DFT results

With r²SCAN, we obtain for MgTiO2 [R-3m] a shear modulus G of 137 GPa and an elastic modulus of 328 GPa.

With r²SCAN+rVV10, we obtain for CoAu2Te5 [C2/c] a magnetic moment of 0.0 μB per atom.

With r²SCAN+rVV10, we obtain for MgMnFeS3 [P1] an E_f of -1.1 eV per atom.

With r²SCAN, we obtain for YFe4B [P6/mmm] an E_f of -0.2 eV per atom.

With HSE06, we obtain for Cs3Ag3Bi2 [R-3m] a computed band gap Eg of 1.7 eV.

Calculations on FePtSi2 [Pmc2_1] with PBEsol yield an E_f of -0.6 eV per atom.

Calculations on the (112) surface plane of MnAl3 [I4/mmm] with r²SCAN yield a γ_surf of 0.9 J/m^2.

With r²SCAN, we obtain for CuMgMo2N3 [P-6m2] a mass density of 7.07 g/cm3, a formation energy with respect to competing phases of 207 meV per atom, a cohesive energy (E_coh) of 5.02 eV per atom and a total density of states (TDOS) at EF of 0.39 per eV per atom.

With r²SCAN, we obtain for YW4B [P6/mmm] a magnetic moment of 0.0 μB per atom.

With r²SCAN, we obtain for CaSiAs2S6 [P1] a computed smallest valence-to-conduction band separation at the same k-point of 2.30 eV.

With r²SCAN, we obtain for Ti2RuO [P6_3/mmc] a volume of 12 Å3/atom.

Calculations on Ti6Al2N [I4/mmm] with r²SCAN (remark: the magnetic order is undecided) yield a magnetic moment of 0.1 μB per atom.

With r²SCAN, we obtain for the (311) surface plane of ThScPt2 [Fm-3m] (remark: perhaps lowered by a distortion) a γ_surf of 1.0 J/m^2.

With r²SCAN, we obtain for Ba4CuN3 [C2/m] an E_f of -0.5 eV per atom.

Calculations on Tl5Y3S12 [C2/m] with HSE06 yield a computed smallest valence-to-conduction band separation at the same k-point of 1.14 eV.

With r²SCAN, we obtain for Mn4CN [P-6m2] a magnetic moment of 0.0 μB per atom.

With r²SCAN+rVV10, we obtain for YCr2As3 [P2_1/m] a mass density of 6.04 g/cm3, a formation energy with respect to competing phases of 46 meV per atom, a cohesive energy (E_coh) of 4.34 eV per atom and a total density of states (TDOS) at EF of 0.15 per eV per atom.

With r²SCAN, we obtain for Ga5C4 [P-1] an E_f of 0.1 eV per atom.

With r²SCAN, we obtain for ZnAl2Se4 [P-42m] an E_f of -0.7 eV per atom.

Calculations on Ga2GeTe4 [P2_12_12_1] with r²SCAN+rVV10 yield an E_f of -0.2 eV per atom.

With r²SCAN, we obtain for TaRu7 [P-6m2] an E_f of -0.1 eV per atom.

Calculations on CuNbO4 [P2_1/c] with r²SCAN yield an E_f of -1.8 eV per atom.

Calculations on TiMn2Rh [P4/mmm] with r²SCAN yield a volume of 14 Å3/atom.

Calculations on InZrRuO6 [P312] with r²SCAN+U yield an E_f of -2.1 eV per atom.